Calculated properties

Within r2SCAN-D4//rev-vdW-DF2, the sublimation 1/4 Mg4(OiPr)4(Me)4(s) → MgC4H10O(g) (2 formula units per primitive cell of the P2/c molecular crystal) (remark: the same calculation in rev-vdW-DF2 missed its lab check on differences between like compounds) is found to have a sublimation energy excluding zero-point and thermal contributions of 242.4 kJ/mol and a molar enthalpy of sublimation at T = 298 K of 237.1 kJ/mol.